## Co (space group P63/mmc), under a constant hydrostatic pressure of 8 GPa, in tension along [0001], other stresses relaxed, stress and strain counted from the hydrostatic state
PBEsol results
distance between the Co-Co neighbours that the load stretches most (at 0% tensile strain): 2.415 Å
distance between the Co-Co neighbours that the load stretches most (at 1% tensile strain): 2.429 Å
distance between the Co-Co neighbours that the load stretches most (at 2.5% tensile strain): 2.451 Å
distance between the Co-Co neighbours that the load stretches most (at 5% tensile strain): 2.488 Å
distance between the Co-Co neighbours that the load stretches most (at 7.5% tensile strain): 2.526 Å
distance between the Co-Co neighbours that the load stretches most (at 10% tensile strain): 2.564 Å